Calculated properties

An In atom (bonded to 4 O at 2.01 to 2.14 Å) in amorphous multicomponent oxide with In, Ga and Zn cations in a mole ratio of 2:1:3 (no defects, quench #6) was studied in HSE06 on r2SCAN geometries (remark: such values missed their lab check, which had only other elements; a learned potential made the glass), where its ¹¹⁵In nuclear quadrupole coupling constant (C_Q) equals 368 MHz.
Within optB88-vdW//rev-vdW-DF2, the elementary step WO(C6H6)* + * → W(C6H6)* + O* on W(110) (remark: this method puts whole depositions too far uphill; an adsorbate's ring lies on the surface, and has nearly left its metal) is found to have a surface reaction energy ΔE, each adsorbate in its own cell of 0.08 eV.